First-principles data

Formula & Symmetry & Functional & G_Hill [GPa] & Hill-averaged Young's modulus [GPa] & Elastic tensor component C11 [GPa] & Elastic tensor component C12 [GPa] & Elastic tensor component C13 [GPa] & Elastic tensor component C33 [GPa] \\
\hline
tetragonal In2MoO6 & I-42m & MACE-MPA-0 (machine-learned potential) & 42.21 & 113.7 & 160.5 & 114.1 & 91.93 & 194.0 \\
tetragonal Hg2Cd5S7 & I-4m2 & SevenNet-0 (machine-learned potential) & 10.53 & 29.51 & 68.15 & 32.86 & 46.20 & 58.52 \\